Computed values

DFT-r2SCAN predicts that Hf2CS2 in P-3m1 has a magnetic moment per atom of 0.0 μB/atom.
r2SCAN+rVV10 gives In2(O2)F4 in C2/m a magnetic moment per atom of 0.0 μB/atom.
DFT-r2SCAN predicts that Ta36InSi17C18 in P-6m2 has a magnetic moment per atom of 0.0 μB/atom.
DFT-r2SCAN predicts that RbBa7Hf8N16 in Amm2 has a magnetic moment per atom of 0.0 μB/atom.
DFT-r2SCAN predicts that CsNa2SrPd6B2 in P6/mmm has a magnetic moment per atom of 0.0 μB/atom.
r2SCAN+rVV10 predicts that Rb2Zn13Se14 in P-4m2 has a magnetic moment per atom of 0.0 μB/atom.
DFT-r2SCAN gives Ni3Ga2Ge in P6/mmm a magnetic moment per atom of 0.0 μB/atom.
DFT-HSE06 predicts that Li2AgI3 in Cmc21 has a magnetic moment per atom of 0.0 μB/atom.
HSE06+D3 gives ordered InAs0.25P0.75 in P-43m a magnetic moment per atom of 0.0 μB/atom.
r2SCAN+rVV10 gives Y2O(O2)2 in P1 a magnetic moment per atom of 0.0 μB/atom.
r2SCAN+rVV10 predicts that CaSi2O5 in P21/c has a magnetic moment per atom of 0.0 μB/atom.
DFT-r2SCAN gives Hf3GeSi2O12 in I41/a a magnetic moment per atom of 0.0 μB/atom.